barium metavanadate (C222, No. 21), S at the O position (S_{O}) (site 1 of 5), 1 out of 18 by vdW-DF2 -> energy of substitution 3.46 eV
InGa2PAs2 (Cm), neutral P vacancy, 36-atom cell, from the pure elements by DFT-r2SCAN -> formation energy E_f 3.21 eV
Mn4GaAl5 (C2/m), (100) surface, 11.8 Å film by DFT-HSE06 (remark: doubtful: it includes the strain energy of another functional's geometry) -> specific surface energy 1.40 J m⁻²
Rh2Pt (P-3m1), neutral Pt-on-Rh antisite, 27-atom cell by DFT-HSE06 -> density of states N(E) averaged over approximately EF ± 0.4 eV 1.082 states/eV per atom
Cd5HgSe3Te3 (P3m1) by DFT-HSE06 -> computed max. energy gap near EF 0.643 eV, computed electronic gap between occupied and empty levels 0.643 eV
HfRhNiSn (F-43m), (110) surface, 9.0 Å film by DFT-PBEsol -> workfunction 4.19 eV
Hf2VS3Se3 (Cm, No. 8), two-dimensional crystal, thickness 1 layer by HSE12s -> computed energy band gap 0.00 eV
Zr2IrP (P21/m, No. 11) by r2SCAN+SOC (remark: doubtful: it includes the strain energy of another functional's geometry) -> ΔEf -1.21 eV/atom